crystal, functional, ν of the most intense IR absorption [cm-1], integrated molar absorption coefficient of the strongest IR line [km/mol per formula unit], volume-normalized sum of all IR mode intensities [km/mol per Å³], fraction of the total IR intensity in the strongest line [%], maximum phonon frequency ω_max at the Gamma point (no NAC) [cm-1]
warwickite MgScO(BO₃), DFT (r2SCAN), 1167, 1313, 88.27, 21, 1407